DFT results

* CaIn5O8 (F-43m): DFT-r2SCAN density 6.18 g/cm3, energy above the lowest-energy combination of other phases 55 meV atom⁻¹, cohesive energy E_c 4.57 eV/atom, density of states at the Fermi level 0.09 per eV per atom
* InAlO3 (Pnma): DFT-r2SCAN density 6.44 g/cm3, energy above the lowest-energy combination of other phases 47 meV atom⁻¹, cohesive energy E_c 5.44 eV/atom
* YAuSi (P6_3/mmc): DFT-r2SCAN density 8.40 g/cm3, energy above the lowest-energy combination of other phases -28 meV atom⁻¹, cohesive energy E_c 4.98 eV/atom, density of states at the Fermi level 0.44 per eV per atom
* Al2CS (I-42d): DFT-r2SCAN density 2.67 g/cm3, energy above the lowest-energy combination of other phases -23 meV atom⁻¹, cohesive energy E_c 5.16 eV/atom
* Sr2Zn3 (Cmcm): DFT-r2SCAN density 4.46 g/cm3, energy above the lowest-energy combination of other phases 0 meV atom⁻¹, cohesive energy E_c 1.82 eV/atom, density of states at the Fermi level 0.81 per eV per atom
* AgIn2AsS2 (I-4m2): r2SCAN+rVV10 density 5.17 g/cm3, energy above the lowest-energy combination of other phases 53 meV atom⁻¹, cohesive energy E_c 3.40 eV/atom
* In4Se3S (Cm): r2SCAN+rVV10 density 5.27 g/cm3, energy above the lowest-energy combination of other phases 6 meV atom⁻¹, cohesive energy E_c 3.38 eV/atom
* ScCu4Si2 (P4_2/mnm): DFT-r2SCAN density 6.23 g/cm3, energy above the lowest-energy combination of other phases 13 meV atom⁻¹, cohesive energy E_c 4.50 eV/atom, density of states at the Fermi level 0.35 per eV per atom
* La2Ni2Si (Immm): r2SCAN+rVV10 density 7.16 g/cm3, energy above the lowest-energy combination of other phases 41 meV atom⁻¹, cohesive energy E_c 5.16 eV/atom, density of states at the Fermi level 0.52 per eV per atom
* Cd2SnSiAs4 (I-4): DFT-r2SCAN density 5.34 g/cm3, energy above the lowest-energy combination of other phases 3 meV atom⁻¹, cohesive energy E_c 2.89 eV/atom
* Li4Zn3Ga (P-4m2): DFT-r2SCAN density 4.30 g/cm3, energy above the lowest-energy combination of other phases -1 meV atom⁻¹, cohesive energy E_c 1.97 eV/atom, density of states at the Fermi level 0.25 per eV per atom
* hexavanadium tridecaoxide (V6O13) (Cm): r2SCAN+U density 3.92 g/cm3, energy above the lowest-energy combination of other phases -3 meV atom⁻¹, density of states at the Fermi level 0.06 per eV per atom [observed: V6O13 (C2/m): density = 3.92 g/cm³]
* Bi2CuSe3Cl (C2/m): r2SCAN+rVV10 density 6.78 g/cm3, energy above the lowest-energy combination of other phases 40 meV atom⁻¹, cohesive energy E_c 3.16 eV/atom
* Al4SiC4 (Pnma): r2SCAN+rVV10 density 3.05 g/cm3, energy above the lowest-energy combination of other phases 33 meV atom⁻¹, cohesive energy E_c 5.84 eV/atom [observed: Al4SiC4 (hexagonal, P63mc): density = 3.03 g/cm³]
* HgSb2 (P-3m1): r2SCAN+rVV10 density 8.57 g/cm3, energy above the lowest-energy combination of other phases 41 meV atom⁻¹, cohesive energy E_c 2.05 eV/atom, density of states at the Fermi level 0.318 per eV per atom
* Sc5TeSe5 (C2/m): DFT-r2SCAN density 4.92 g/cm3, energy above the lowest-energy combination of other phases 70 meV atom⁻¹, cohesive energy E_c 4.97 eV/atom, density of states at the Fermi level 0.46 per eV per atom
* Sr3FeTiO7 (Aea2): r2SCAN+U density 5.20 g/cm3, energy above the lowest-energy combination of other phases 3 meV atom⁻¹
* Cs2K (I4/mmm), no spin: r2SCAN+rVV10 density 1.66 g/cm3, cohesive energy E_c 0.82 eV/atom, density of states at the Fermi level 1.026 per eV per atom
* Mg2CoTa2O8 (C2/c): r2SCAN+U density 6.87 g/cm3, energy above the lowest-energy combination of other phases 17 meV atom⁻¹
* NiNb2O4(SO3)2 (P-1): r2SCAN+U density 4.01 g/cm3, energy above the lowest-energy combination of other phases 117 meV atom⁻¹
* Gd3NSe3 (Pnma): DFT-r2SCAN density 7.17 g/cm3, energy above the lowest-energy combination of other phases -5 meV atom⁻¹, cohesive energy E_c 5.58 eV/atom
* In5Ge (Cmmm): DFT-r2SCAN density 7.03 g/cm3, cohesive energy E_c 2.54 eV/atom, density of states at the Fermi level 0.44 per eV per atom
* strontium hexagallate (SrGa12O19) (P6_3/mmc): r2SCAN+rVV10 density 6.20 g/cm3, energy above the lowest-energy combination of other phases -14 meV atom⁻¹, cohesive energy E_c 5.13 eV/atom
* Pd3AgBi (Cm): r2SCAN+rVV10 density 12.37 g/cm3, energy above the lowest-energy combination of other phases 42 meV atom⁻¹, cohesive energy E_c 3.98 eV/atom, density of states at the Fermi level 0.40 per eV per atom
* ZrNb3N4 (Pm-3m): DFT-r2SCAN density 8.00 g/cm3, energy above the lowest-energy combination of other phases 185 meV atom⁻¹, cohesive energy E_c 6.82 eV/atom, density of states at the Fermi level 0.45 per eV per atom
* TiTaMo (C2/m): DFT-r2SCAN density 10.76 g/cm3, energy above the lowest-energy combination of other phases 7 meV atom⁻¹, cohesive energy E_c 6.22 eV/atom, density of states at the Fermi level 0.91 per eV per atom
* Ca2Mn(OH)6 (P2_1/c): r2SCAN+U density 2.89 g/cm3, energy above the lowest-energy combination of other phases 14 meV atom⁻¹
* MgNiGe2O6 (C2/c): r2SCAN+U density 4.98 g/cm3, energy above the lowest-energy combination of other phases 13 meV atom⁻¹
* Sn5Se7 (C2/m): DFT-r2SCAN density 5.74 g/cm3, energy above the lowest-energy combination of other phases 29 meV atom⁻¹, cohesive energy E_c 3.23 eV/atom, density of states at the Fermi level 0.17 per eV per atom
* Sc6Te2Se (C2/m): DFT-r2SCAN density 4.89 g/cm3, energy above the lowest-energy combination of other phases 28 meV atom⁻¹, cohesive energy E_c 4.47 eV/atom, density of states at the Fermi level 0.59 per eV per atom
* LuVO3 (Pnma): r2SCANh density 8.37 g/cm3, energy above the lowest-energy combination of other phases -25 meV atom⁻¹
* InB3O6 (C2): DFT-r2SCAN density 3.37 g/cm3, energy above the lowest-energy combination of other phases 43 meV atom⁻¹, cohesive energy E_c 6.17 eV/atom